First-principles data

With r2SCAN on HSE06 geometries, we obtain for O-site N neighboring O-site N in θ-aluminum oxide (C2/m) (charge -1, spin 1/2, on the O site with 3 Al at a mean 1.79 Å and the O site with 3 Al at a mean 1.79 Å, about C2h symmetry, nucleus: Al with 3 O at 1.77 to 1.80 Å and 1 N at 1.78 Å, 1.78 Å from the atom with the most spin, mean of 4 alike) (remark: this charge is never the stable one; the isotropic part lacks core polarization) a ²⁷Al Fermi contact coupling A_iso of -22.7 MHz and a ²⁷Al anisotropic hyperfine constant b (A∥ = a + 2b) of -0.89 MHz. With HSE06 hybrid DFT, we obtain for Al-site Ca neighboring Al-site Ca in 2H-aluminum nitride (charge 0, spin 1, about C1 symmetry, nucleus: Al with 4 N at 1.86 to 1.90 Å, 3.81 Å from the atom with the most spin) (remark: the isotropic part lacks core polarization) a ²⁷Al Fermi contact coupling A_iso of -13.4 MHz and a ²⁷Al anisotropic hyperfine constant b (A∥ = a + 2b) of 0.36 MHz.